Calculations on the reaction Al(HCOO)* + F* + HCOOH(g) → Al(HCOO)2* + HF(g) at a top Al atom (originally bonded to 4 F and 2 O) on amorphous AlOF (a-AlOF) (after surface restructuring, in a cell of 1.39 nm²) with ωB97M-V//r2SCAN+rVV10 (remark: not checked against measurements; a state may be metastable; one site of one small amorphous model) yield a ligand uptake energy (negative = exothermic) of -0.04 eV. With HSE06-D3(BJ)//r2SCAN+rVV10, we obtain for the reaction Al(CO)* + CO(g) → Al(CO)2* at a top Al atom (originally bonded to 2 O and 2 F) on am-Al2O3 with 7.2 F per nm² of surface (surface unit cell of 1.11 nm²) (remark: not checked against measurements; a state may be metastable; one patch of a glass that a learned potential made; the surface is metastable, as it has a lower form) a ligand uptake energy (negative = exothermic) of 0.52 eV. With HSE06-D3(BJ)//r2SCAN+rVV10, we obtain for the reaction Hf(OCH3)2* + F* + Si(CH3)3(OCH3)(g) → Hf(OCH3)3* + SiF(CH3)3(g) at a top Hf atom (originally bonded to 6 F) on HfF4 (100) surface (surface unit cell of 1.52 nm²) (remark: not checked against measurements; a state may be metastable) a ligand uptake energy (negative = exothermic) of -0.07 eV. Calculations on the reaction Zr* + F* + H2(g) → ZrH* + HF(g) at a top Zr atom (originally bonded to 6 F) on (100) crystal plane of beta-phase ZrF4, as a surface (surface unit cell of 1.54 nm²) with RPBE//r2SCAN+rVV10 (remark: not checked against measurements) yield a ligand uptake energy (negative = exothermic) of 1.97 eV. Calculations on the reaction Zn* + CH3SH(g) → Zn(SCH3)* + H* (on O) at a top Zn atom (originally bonded to 3 O) on wurtzite-type ZnO(10-10), clean surface (surface unit cell of 1.34 nm²) with r2SCAN+rVV10 (remark: not checked against measurements) yield a ligand uptake energy (negative = exothermic) of -2.03 eV. With HSE06-D3(BJ)//r2SCAN+rVV10, we obtain for the reaction Hf(SCH3)3* + CH3SH(g) → Hf(SCH3)4* + H* (on O) at a top Hf atom (originally bonded to 6 O) on clean (-111)-oriented slab of monoclinic HfO2 (surface unit cell of 1.31 nm²) (remark: not checked against measurements; a state may be metastable; the last uptake includes an O atom's return to its site) a ligand uptake energy (negative = exothermic) of -0.76 eV. Calculations on the reaction Al(NMe3)* + NMe3(g) → Al(NMe3)2* at the added Al atom (originally bonded to 5 F) on alpha-AlF3 (01-12) slab with one surplus AlF3 formula unit on the surface (surface unit cell of 1.92 nm²) with ωB97M-V//r2SCAN+rVV10 (remark: not checked against measurements; a state may be metastable) yield a ligand uptake energy (negative = exothermic) of -1.12 eV. Calculations on the reaction GaCl* + F* + HCl(g) → GaCl2* + HF(g) at a top Ga atom (originally bonded to 3 N and 3 F) on GaN(0001), with three F for every four top Ga atoms (1.40 nm² cell) with rev-vdW-DF2//r2SCAN+rVV10 (remark: not checked against measurements; the polar slab has an unscreened field) yield a ligand uptake energy (negative = exothermic) of -0.38 eV.